DFT results

Calculations on the nearest metal to an H on metal at an O vacancy holding one H (charge -1; with two electrons trapped on metals) in amorphous InGaZnO4 with LAK on r2SCAN geometries (remark: such values missed their lab check; a learned potential made the glass; most sites may ionize in a larger cell; some sites include a lasting rearrangement of the glass; most sites are probably less stable than at charge +1) yield a site-averaged magnitude of the ⁷¹Ga NMR quadrupolar coupling C_Q (18 such Ga sites) of 21.3 MHz, a lowest absolute value of e²qQ/h (C_Q) for ⁷¹Ga among 18 such sites occupied by gallium of 7.9 MHz, a maximum absolute ⁷¹Ga quadrupolar coupling constant C_Q among 18 sites where that atom is Ga of 34.4 MHz, a 1σ variability of the ⁷¹Ga QCC magnitude (C_Q) among 18 Ga sites of 7.3 MHz, a size of the quadrupole coupling C_Q of ⁷¹Ga (mean over the 11 sites where it's bonded to 3 O and 1 H) of 20.4 MHz and a size of the quadrupole coupling C_Q of ⁷¹Ga (mean over the 6 sites where it's bonded to 4 O and 1 H) of 23.3 MHz.
With rev-vdW-DF2//r2SCAN+rVV10, we obtain for the reaction O-[C3H9Si]* + Ta(NMe2)5 → O-Ta(NMe2)4* + [C3H9Si]NMe2 (Ta(NMe2)5 = pentakis(dimethylamido)tantalum) at a full inhibitor layer of (dimethylamino)trimethylsilane (bound by SiMe3(NMe2) + H* → SiC3H9* + C2H7N; 2.8 per nm²), less one molecule per cell, on amorphous SiO2 with 4.1 OH per nm² (1.45 nm² cell) (remark: not checked against measurements; a higher saddle may lie on the way; one patch of a glass that a learned potential made; the slab has a lower form) a ΔE‡ relative to the separated reactants of 2.41 eV and an activation barrier relative to the adsorbed state of 3.02 eV.
Calculations on the reaction O-H* + SiMe3(OEt) → O-SiMe3* + EtOH (first ligand exchange) on hydroxylated m-HfO2(-111) with 2.3 terminal and 2.3 bridging OH groups per nm² (1.31 nm² cell) with HSE06-D3(BJ)//r2SCAN+rVV10 (remark: not checked against measurements; other bonds change too) yield an energy of reaction between isolated reactants and isolated products of -0.50 eV, a reaction energy from separated reactants to adsorbed products, before desorption of -1.35 eV and a product desorption energy of 0.86 eV.
Calculations on Re grown pseudomorphically on Pt(110) with r2SCAN+rVV10 yield a biaxial strain ε vs. fcc (110) at equal volume per atom (tensile > 0) of 1.2 %.
With r²SCAN, we obtain for monoclinic (P21/c) HfO2 with N on 3.12% of the anion sites and F on 3.12% of the anion sites (stress-free, Hf32O60N2F2 cell) (remark: not checked against measurements) a calculated energy band gap (counting any defect levels) of 4.38 eV.
Calculations on an oxygen vacancy in monoclinic zirconium(IV) oxide (charge 0, on the O site with 4 Zr at 2.15 to 2.27 Å, atom: Zr with 6 O at 2.05 to 2.26 Å, 2.2 Å from the defect) with HSE06 ΔSCF on r2SCAN geometries (remark: such values missed their lab check, which had only other elements) yield a Zr 3d binding energy shift with respect to the pristine bulk of -1.08 eV.
With ωB97X-D3(BJ), we obtain for an intermediate in the gas-phase formation of TiHF3 and BH2F from TiF4 and BH3 via ligand exchange (singlet, with both the old and the new bonds) a ΔS with respect to the free reactants at 298 K and 1 bar of -133.4 J/(mol K), a d(Ti–B) of the additional bond between the reactants of 2.22 Å, a bond order (Mayer) of the additional Ti···B bonding interaction between the reactants of 0.38, a d(Ti–H) of the additional bond between the reactants of 2.04 Å, a bond order (Mayer) of the additional Ti···H bonding interaction between the reactants of 0.23 and a Hirshfeld charge of the first reactant fragment of 0.03 e.
With rev-vdW-DF2//r2SCAN+rVV10, we obtain for Mo(C6H6)2 adsorbed on a full inhibitor layer of aniline (bound by aniline + OH* → C6H6N* + H2O; 4.5 per nm²), less one molecule per cell, on a-Al2O3 (7.2 OH/nm²) (1.11 nm² cell) (remark: not checked against measurements; a structure isn't fully relaxed; one patch of a glass that a learned potential made; the slab has a lower form) an adsorption energy for molecular (undissociated) adsorption, negative if favorable of -0.57 eV.
With r2SCAN ΔSCF, we obtain for antisite nitrogen on the aluminum sublattice in aluminium nitride (charge 0, atom: N with 3 N at 1.54 to 1.57 Å, part of the defect) (remark: such values missed their lab check) a N 1s binding energy shift with respect to the pristine bulk of 4.53 eV, an initial-state contribution to the N 1s core-level shift relative to the perfect crystal of 4.98 eV and a final-state relaxation contribution to the N 1s BE shift from the perfect-lattice value of -0.45 eV.
With HSE06-D3(BJ)//r2SCAN+rVV10, we obtain for the reaction Zr* + 4 F* + 4 SiCl4(g) → Zr vacancy + ZrCl4(g) + 4 SiFCl3(g) at a top Zr atom (originally bonded to 6 F) on (100) face of β-ZrF4 (1.54 nm² cell) (remark: r2SCAN+rVV10 missed its lab check on which materials etch) an overall reaction energy per atom removed of 1.92 eV.
Calculations on Nb at the [1-210](10-12) STGB in hcp Ru (tilt axis [1-210], boundary plane (10-12)) (substituting for Ru 1.9 Å from the boundary plane, one solute atom per 0.69 nm²) with r²SCAN (remark: this method missed its lab check) yield an energy of the segregated solute minus that of the solute on a substitutional site in bulk Ru of -0.12 eV.
With transition-state theory with Eckart tunneling on ωB97M-V//ωB97X-D3(BJ), we obtain for the vapor-phase ligand metathesis of MoF6 with AlH(CH3)2 giving MoHF5 and Al(CH3)2F (remark: not checked against measurements; overstated, as the saddle lies below the reactants; the pair may be trapped as a complex) a log10 of the bimolecular rate constant in cm³/(molecule·s) at 100 °C (high-pressure limit) of -14.0, a log10 of the bimolecular rate constant in cm³/(molecule·s) at 200 °C (high-pressure limit) of -14.0, a log10 of the bimolecular rate constant in cm³/(molecule·s) at 300 °C (high-pressure limit) of -13.9 and a log10 of the bimolecular rate constant in cm³/(molecule·s) at 400 °C (high-pressure limit) of -13.9.
Calculations on gas-phase negative ion formation via e⁻ + TiI3 → TiI2⁻ + I with PBE0-D3(BJ)//ωB97X-D3(BJ) (remark: not checked against measurements; a ground state's spin is unsure) yield a thermochemical threshold at 0 K of 1.20 eV.
With PBEsol on r2SCAN geometries, we obtain for an intrinsic fault in the stacking of the (111) planes of a random zincblende Cd0.5Zn0.5Te alloy (without segregation) (remark: the same calculation in r2SCAN missed its lab check) a γ_SF of 14.2 mJ/m².
Calculations on Hf-for-W substitution in amorphous W2N (mean over sites) with RPBE on r2SCAN geometries (remark: not checked against measurements; a learned potential made the glass; some hops don't start from their lowest state; sites were chosen for an easy hop of the host's atom) yield an E_m (hop into adjacent W vacancy) of 0.74 eV.
With CCSD(T)//ωB97X-D3(BJ), we obtain for the gas-phase dissociation Sb(vinyl)3 → Sb(vinyl)2 + C2H3 (remark: not checked against measurements) an energy required to break the bond at T = 0 K of 2.73 eV.
With HSE, we obtain for near-interfacial V_O in an amorphous HfO2/SiO2 bilayer, both layers amorphous (3.1 Å into the amorphous SiO2 from interface 1, at a site bonded to 2 Si) (remark: one site in one model; this method missed its lab check) an ε(+2/0) − E_VBM, a-HfO2 of 2.76 eV, a CTL (+2/0) depth below the a-HfO2 CBM of 2.79 eV, an ε(+2/0) − E_VBM, a-SiO2 of 3.56 eV, a CTL (+2/0) depth below the a-SiO2 CBM of 3.91 eV, an ε(0/-1) − E_VBM, a-HfO2 of 4.99 eV and a CTL (0/-1) depth below the a-HfO2 CBM of 0.56 eV.
With DD-RSH-CAM, we obtain for a substitutional lanthanum impurity at the titanium site in tetragonal barium metatitanate (space group P4mm) (remark: the perfect host is probably unstable at 0 K) a d_NN(La–O) at q = 0 of 2.25 Å, an off-center displacement of La (charge state 0) of 0.11 Å, a d_NN(La–O) at q = -1 of 2.25 Å and an off-center displacement of La (charge state -1) of 0.06 Å.
Calculations on the reaction AsH2C(CH3)3(g) → AsHC(CH3)3* + H* (dissociative adsorption) at the two atoms of one dimer (bare Si and bare Si) on unpassivated, adsorbate-free Si(001) surface, 2×1 (2.36 nm² cell) with HSE06-D3(BJ)//r2SCAN+rVV10 (remark: not checked against measurements) yield an adsorption energy prior to reaction, negative for binding of -1.73 eV and an E_rxn (product vs. separated reactants) of -2.76 eV.
With rev-vdW-DF2//r2SCAN+rVV10, we obtain for the reaction Si2Cl6 → Si(SiCl3)Cl2* + Cl* at a full inhibitor layer of aniline (bound by aniline → C6H6N* + ½ H2; 2.0 per nm²) on clean (110) surface of tungsten (1.48 nm² cell) (remark: not checked against measurements; from a constrained structure, not a true saddle; other bonds change too) a ΔE‡ relative to the separated reactants of -2.10 eV, an activation barrier relative to the adsorbed state of 0.07 eV and a ΔE_TS = E_TS(with inhibitor) − E_TS(without inhibitor), best site on each surface of -1.53 eV.
Calculations on the CSL Σ=3 asymmetric tilt boundary in fcc Al, with (11 11 -1) of one grain facing (115) of the other and a common [1-10] tilt axis with r²SCAN (remark: this method missed its lab check) yield a GBE of 0.386 J/m² and an area-normalized excess volume of 0.23 Å.
With CCSD(T)//ωB97X-D3(BJ), we obtain for the gas-phase dissociation nBuOH → CH3CH2CH2CHOH + H (parent molecule: 1-butanol) (remark: not checked against measurements) an energy required to break the bond at T = 0 K of 4.03 eV.
With LAK on r2SCAN geometries, we obtain for an O atom (bonded to 4 In; 3.34 Å from the defect) at an O vacancy (charge 0; the missing O was bonded to 3 In; nearest metals In at 1.9 Å, In at 2.0 Å, In at 2.3 Å, In at 3.5 Å and In at 3.8 Å) in amorphous phase of In-Ga-Zn-O with 10:1:1 cation stoichiometry (remark: such values missed their lab check; a learned potential made the glass; it may ionize in a larger cell) a ¹⁷O QCC (C_Q) of 2.46 MHz.
Calculations on the ligand dissociation step Al(C2H5)2(acac)(ad) → Al(C2H5)2(ad) + acac(ad) on the Al/Ir-terminated (110) face of IrAl (acac: acetylacetonate) with harmonic transition-state theory on r2SCAN+rVV10//rev-vdW-DF2 (remark: the same calculation in rev-vdW-DF2 missed its lab check on barriers; the barrier may be far too high, as the path may not begin at the reactant's lowest pose) yield a common logarithm of the rate constant of the back reaction in s⁻¹ per site, at 300 °C and unit coverages of 8.3 and a log10 of the reaction probability per gas-surface collision at 300 °C of 0.0.
With r²SCAN, we obtain for a substitutional iridium impurity at the gallium site in gallium mononitride (net spin 1 μB at charge +1 and 2 μB at charge 0) (remark: such values missed their lab check) a reorganization energy in charge state +1, from the optimized geometry of charge state 0 of 0.58 eV, a Huang–Rhys factor on the q = +1 potential energy surface, starting from the q = 0 structure of 21, an accepting-mode phonon energy ħΩ for charge state +1, along the +1/0 configuration coordinate of 22 meV, a reorganization energy in charge state 0, from the optimized geometry of charge state +1 of 0.55 eV, a Huang–Rhys factor on the q = 0 potential energy surface, starting from the q = +1 structure of 20 and an accepting-mode phonon energy ħΩ for charge state 0, along the +1/0 configuration coordinate of 23 meV.
Calculations on an O atom (bonded to 2 Si at 1.63 to 1.64 Å with an angle of 138°; 3.2 Å from the defect's centre; 0.1 Å into the Si from the interface) at a Si dangling bond (backed by three Si, a centre of the Pb family) (charge 0; spin moment 1 μB; 1.3 Å into the Si from the interface) in a stack of SiO2-covered Si(001) (model #4) with r2SCAN ΔSCF on HSE06 geometries (remark: atoms' shifts narrowly missed their lab check; one small model of the interface; the mean of any spin-split line) yield an O 1s core-level shift (CLS) referenced to the same atom in the defect-free cell of -0.10 eV.
With scalar-relativistic Hartree-Fock, we obtain for the Co–In pair (neutral atoms, isolated) (lowest electronic state found, head-on collision, by centre-of-mass energy) (remark: not checked against measurements) a closest-approach distance at 3 eV of 2.048 Å, a closest-approach distance at 10 eV of 1.704 Å, a closest-approach distance at 30 eV of 1.407 Å, a closest-approach distance at 100 eV of 1.109 Å, a closest-approach distance at 300 eV of 0.851 Å and a closest-approach distance at 1000 eV of 0.614 Å.
With r2SCAN with spin–orbit coupling, we obtain for LuCu2 (space group Imma) (r2SCAN structure, axes a < b < c) an areal ballistic conductance for transport normal to the (111) plane of 0.700 ×10¹⁵ S/m².
Calculations on an O atom (bonded to 1 In and 3 Zn; 3.41 Å from the defect) at interstitial H (charge +1; as a hydroxyl; nearest metals Zn at 2.3 Å, Ga at 2.5 Å, Zn at 2.5 Å, In at 2.6 Å and Zn at 2.9 Å) in amorphous In-Ga-Zn oxide (In:Ga:Zn = 1:1:4) with r²SCAN (remark: such values missed their lab check; a learned potential made the glass; includes a lasting rearrangement of the glass) yield a ¹⁷O QCC (C_Q) of -2.61 MHz and a quadrupolar asymmetry parameter η_Q of 0.82.
Calculations on a complex of a gallium vacancy and a substitutional tin impurity at the gallium site in gallium monoarsenide (charge -2) with r²SCAN yield a Bader atomic charge at a single As site (distance to defect centre: 1.3 Å) of -0.45 e, a mean QTAIM charge q(As) of 2 atoms 2.9 Å from the centre of the defect of -0.52 e, a mean QTAIM charge q(As) of 2 atoms 3.3 Å from the centre of the defect of -0.68 e, a mean QTAIM charge q(Ga) of 2 atoms 3.4 Å from the centre of the defect of 0.62 e, a Bader atomic charge at a single Ga site (distance to defect centre: 3.5 Å) of 0.63 e and a Bader atomic charge at a single As site (distance to defect centre: 3.9 Å) of -0.53 e.
With rev-vdW-DF2, we obtain for Si-terminated tetragonal WSi2(112) with one W atom 1.2 Å below the surface replaced by Ni (remark: this method missed its lab check on pure metals) a substitution energy E_sub (Ni from FM bulk Ni, W to bulk W) of 0.64 eV and an E_seg (vs. equivalent site 5.1 Å deep, negative when this site is preferred) of -0.69 eV.
Calculations on a substitutional molybdenum impurity at the germanium site in rhombohedral germanium(II) telluride with r2SCAN+rVV10 yield a Q_Bader(Mo), q = +1 of 0.90 e.